At the r2SCAN level, ZnPdF4 (I-4, tetragonal) shows a splitting of the top two valence bands of 1.04 eV. At the r2SCAN+rVV10 level, K3Sm2AcSe6 (C2/m, monoclinic) shows a splitting of the top two valence bands of 0.00 eV. According to r2SCAN, MgAl2Si6O16 (P1) has a splitting of the top two valence bands of 0.03 eV. At the r2SCAN level, KTP-type silver titanyl phosphate shows a splitting of the top two valence bands of 0.00 eV. At the r2SCAN level, InGeNbO6 (P42nm, tetragonal) shows a splitting of the top two valence bands of 0.27 eV. At the r2SCAN+rVV10 level, AuAsO2 (C2, monoclinic) shows a splitting of the top two valence bands of 1.90 eV. According to r2SCAN+rVV10, CsRb5Br6 (C2/m, monoclinic) has a splitting of the top two valence bands of 0.00 eV. According to r2SCAN+rVV10, C16H10I2O2 (C2/c, monoclinic) has a splitting of the top two valence bands of 0.00 eV. At the r2SCAN level, Ba3AlF9 (Pnma, orthorhombic) shows a splitting of the top two valence bands of 0.00 eV. At the r2SCAN+rVV10 level, Na4SrAs2 (R-3m) shows a splitting of the top two valence bands of 0.00 eV. At the r2SCAN+rVV10 level, SrMg5Bi4 (P-3m1, trigonal) shows a splitting of the top two valence bands of 0.07 eV. According to r2SCAN, Rb4U5O16Cl2 (P21/c, monoclinic) has a splitting of the top two valence bands of 0.00 eV. According to r2SCAN+rVV10, C13H11ClN2O7 (P-1) has a splitting of the top two valence bands of 0.00 eV. At the r2SCAN level, yttrium dioxycarbonate (C2/c, monoclinic) shows a splitting of the top two valence bands of 0.00 eV. At the r2SCAN+rVV10 level, Ga2BiP (I-42d) shows a splitting of the top two valence bands of 0.09 eV. According to r2SCAN, Th2Ta2O9 (C2221) has a splitting of the top two valence bands of 0.02 eV. According to r2SCAN+rVV10, RbNa2InBr4 (P2/m, monoclinic) has a splitting of the top two valence bands of 1.36 eV. At the r2SCAN+rVV10 level, C8H5LiO4 (P21/c, monoclinic) shows a splitting of the top two valence bands of 0.00 eV. At the r2SCAN+rVV10 level, Cs2CaZn2S4 (C2/m, monoclinic) shows a splitting of the top two valence bands of 0.02 eV. At the r2SCAN level, PbGaSbO6 (P-31c, trigonal) shows a splitting of the top two valence bands of 0.00 eV. According to r2SCAN+rVV10, Cs2TlInCl4 (P2/m, monoclinic) has a splitting of the top two valence bands of 0.74 eV. At the r2SCAN+rVV10 level, Ba2Sr2Sb2S (I4/mmm) shows a splitting of the top two valence bands of 0.05 eV. According to r2SCAN+rVV10, MoSAt (F-43m, cubic) has a splitting of the top two valence bands of 0.00 eV. According to r2SCAN+rVV10, HgGeAsBr (P3m1, trigonal) has a splitting of the top two valence bands of 0.23 eV.